Computed values

According to r²SCAN ΔSCF on r²SCAN+rVV10 geometries, a surface Ta atom (bonded to H and 10 Ta; level with the adsorbate-free surface's top heavy atom; one of 2 alike) beside reacted AlMe2(OiPr) (split into C5H12AlO (on Ta) and H (on Ta)) on bare (110)-oriented tantalum surface (coverage 0.81 per nm²) (remark: its lab check passed, but had no case like this; other products may be lower) has a core-level Ta 4f7/2 binding energy (from the Fermi level, calibrated to one measured line) of 21.88 eV, a core-level Ta 4f7/2 binding-energy shift (relative to the substrate's own line) of 0.31 eV, an initial-state part of the Ta 4f7/2 shift (relative to the substrate's own line) of 0.39 eV and a final-state (screening) part of the Ta 4f7/2 shift (relative to the substrate's own line) of -0.08 eV.